Simulation summary

formula  space group  case  theory  remark  density of states within about 0.2 eV of the Fermi level [states/eV per atom]
Pd₄Cu₃Sn₂  C2/m, No. 12  (100) slab, 8.0-Å-thick slab  r2SCAN  doubtful  0.359